DFT results

Q: What does vdW-DF-cx give for C$_6$NH$_6$Br$_3$ (P2$_1$/m) (remark: doubtful)?
A: The hole conductivity effective mass (directional harmonic mean) is 2.078 m_0.

Q: What does r²SCAN give for Ca$_2$OS (I-42d) (remark: doubtful)?
A: The hole conductivity effective mass (directional harmonic mean) is 2.861 m_0.

Q: What does GGA-PBEsol give for Al$_2$CNOSc (R-3m) (remark: doubtful: the gap is so narrow that the bands may be inverted)?
A: The hole conductivity effective mass (directional harmonic mean) is 0.419 m_0.

Task: estimate the vdW-DF-C09 result for Al1 Cl6 Y1 (C2) (remark: doubtful).
Answer: hole conductivity effective mass (directional harmonic mean) 1.931 m_0

Q: What does GGA-PBEsol give for moganite (silica)?
A: The hole conductivity effective mass (directional harmonic mean) is 2.920 m_0.

Q: What does GGA-PBEsol give for CdF$_4$Sr (Cmcm) (remark: doubtful)?
A: The hole conductivity effective mass (directional harmonic mean) is 2.463 m_0.

Task: estimate the rVV10 result for benzene I (C$_6$H$_6$) (+0.75% biaxial strain in the (010) plane).
Answer: hole conductivity effective mass (directional harmonic mean) 2.368 m_0, E(ε) − E(0) 0.025 meV atom⁻¹ and mean in-plane normal stress in the tension-positive convention 0.099 GPa

Q: What does GAM give for InBiTa2O8 (I-4) (on the lattice of InBiV2O8)?
A: The hole conductivity effective mass (directional harmonic mean) is 3.543 m_0.

Q: What does TASK give for Ge$_2$S$_2$SnTe (P-3m1) (remark: doubtful)?
A: The hole conductivity effective mass (directional harmonic mean) is 0.038 m_0.

Q: What does GGA-PBEsol give for RbKCl2F12 (R-3, #148) ((11-20)-plane biaxial strain: +1%) (remark: doubtful)?
A: The hole conductivity effective mass (directional harmonic mean) is 4.957 m_0.

Task: estimate the mBJ result for Cl$_6$CsHgTl (P312) (remark: doubtful).
Answer: hole conductivity effective mass (directional harmonic mean) 6.401 m_0

Task: estimate the r²SCAN result for CdMgTe$_6$Zn$_4$ (P3m1).
Answer: hole conductivity effective mass (directional harmonic mean) 0.367 m_0